Computed values

Calculations on an O atom (bonded to 1 Ga and 2 Zn; 3.19 Å from the defect) at an O vacancy holding two H (charge +2; as one H on metal and a hydroxyl; the missing O was bonded to 1 Ga and 3 Zn; nearest metals Ga at 1.7 Å, Zn at 2.3 Å, Zn at 2.8 Å, Zn at 3.0 Å and Zn at 3.4 Å) in a-GaZnO (Ga:Zn = 1:2) with r2SCAN meta-GGA (remark: not checked against measurements; a learned potential made the glass; without the cell's charged background, about 0.2 eV higher per unit of positive charge; with the core hole its sign may differ) yield an O 1s binding energy shift without final-state effects, relative to the O average in the defect-free film of -0.49 eV and a ΔE$_B$(O 1s, initial state) with respect to the same site in the defect-free cell of 0.13 eV.
Calculations on one Ar atom in a-Sc$_2$O$_3$ (at one cell's bottleneck, in a ring of 4 Sc and 4 O atoms, centred 1.98 Å from the nearest atom of the undisturbed glass, closest contact Ar to O 2.38 Å, at the transition state) with r2SCAN+rVV10 (remark: a learned potential made the glass; bonds of the glass change; a lower path may be missing) yield a harmonic wavenumber ν̃ of the highest-frequency guest mode in a rigid glass matrix of 360 1/cm and a guest harm. vib. freq. (2nd highest, glass fixed) of 260 1/cm.